DFT results

Calculations on a Ba₄HfTi₃O₁₂(310) slab (I4mm, #107) with HSE06, as a correction to r2SCAN+rVV10 (remark: from the mean of two faces 0.7 eV apart; a learned potential puts a cut that couldn't be used 0.15 J/m² lower; the crystal distorts in a learned potential) yield an IP (HSE06) of 6.25 eV and a HSE06 electron affinity of the most stable surface of 2.64 eV.
With HSE06, as a correction to r2SCAN+rVV10, we obtain for the (101) surface of SnSe2 (I-42d) (remark: about 0.6 eV more on a face of like energy) an IP (HSE06) of 5.88 eV and an electron affinity (EA) from the HSE06 hybrid functional of 3.88 eV. Measurements on SnSe2 (P-3m1) find an electron affinity of 5.18 eV (n-type).